DFT results

formula & case & theory & remark & result \\
\hline
amorphous MoO3 with an OH density of 4.1 nm⁻², as a model of native Mo oxide & reaction O-H* + Ru(EtCp)2 → O-Ru(EtCp)* + EtCpH (Ru(EtCp)2 = bis(ethylcyclopentadienyl)ruthenium) at a full inhibitor layer of pyridine (bound by pyridine → C5H4N* + H*; 2.0 per nm²), 1.46 nm² cell, gas at 10 Pa & transition-state theory on rev-vdW-DF2//r²SCAN+rVV10 & not checked against measurements; a higher saddle may lie on the way; no saddle was found; one patch of a glass that a learned potential made; the products lie above the transition state; with estimated vibrations & log10 of the reaction probability per collision (250 °C) -12.1 \\
bare Mo(110) & reaction MoO2Cl2 → MoO2Cl* + Cl* at a full inhibitor layer of iodoethane (bound by EtI → C2H5* + I*; 2.6 per nm²), less one molecule per cell,, 1.54 nm² cell, gas at 10 Pa & transition-state theory on optB88-vdW//r²SCAN+rVV10 & not checked against measurements; an upper limit; the inhibitors move aside, over an unknown barrier; with estimated vibrations & log10 of the reaction probability per collision (400 °C) 0.0 \\
Cl-capped silicon (100)-(2×1) surface, one Cl on each atom of the dimers & reaction Mo(PhEt)2 → Mo(PhEt)* + PhEt (Mo(PhEt)2 = bis(ethylbenzene)molybdenum), 1.18 nm² cell, gas at 10 Pa & transition-state theory on rev-vdW-DF2//r²SCAN+rVV10 & this method missed its lab check on sticking probabilities; a lower path may exist; a structure isn't fully relaxed; from a constrained structure, not a true saddle; its electronic state is in doubt; with estimated vibrations & log10 of the reaction probability per collision (250 °C) -19.8 \\
pristine TiN(100) & reaction C4H7O* + H2O → butanal + OH* at a full inhibitor layer of butanal (bound by butanal → C4H7O* + ½ H2; 5.6 per nm²), 1.78 nm² cell, gas at 10 Pa & transition-state theory on r²SCAN+rVV10 & this method missed its lab check on layers' densities and losses & log10 of the reaction probability per collision (250 °C) -0.1 \\